{"formula": "Cu2Nb", "sg": "Immm, orthorhombic", "xc": "PET-OMat-S (machine-learned potential)", "remark": "doubtful: it relaxed to a cell whose proportions differ from the given one's by over 8%; without LO-TO splitting", "highest zone-center phonon frequency [cm-1]": 227}
{"formula": "TiAlPt10P2", "sg": "I4/mmm", "xc": "r2SCAN meta-GGA", "lattice constant a [Å]": 5.559, "lattice constant c [Å]": 13.68, "density [g/cm³]": 16.40, "mean distance to the nearest neighbour [Å]": 2.540}
{"formula": "NbZrInAl", "sg": "P4mm", "xc": "HSE06 hybrid DFT", "density of states within about 0.2 eV of the Fermi level [states/eV per atom]": 0.353}
{"formula": "CoNiMo2", "sg": "P4/mmm, tetragonal", "case": "using the Mo2RhCo cell parameters", "xc": "BLYP", "density of states within about 0.2 eV of the Fermi level [states/eV per atom]": 1.024, "largest spin moment on one atom [μB]": 0.000}